First-principles data

- MnSe2 (space group Pa-3), (001) biaxial strain, ε = +1%: GGA-PBEsol (remark: not the ground state) density of states N(E) averaged over approximately E_F ± 0.4 eV 0.747 states/eV per atom, spin polarisation of the electronic states near the Fermi level -84.37 %, max. atomic spin moment m_s 1.131 Bohr magnetons, elastic strain energy 3.157 meV/atom, mean in-plane stress σ_∥ (positive = tensile) 3.074 GPa; vs experiment: unstrained MnSe2 (cubic, Pa-3): ordered moment = 5 μB (for Mn, 4.2 K)
- Ti3Hf2CrN6 (space group P-6), fixed Ti3CrMo2N6 cell: GGA-PBEsol (remark: doubtful) density of states N(E) averaged over approximately E_F ± 0.4 eV 0.501 states/eV per atom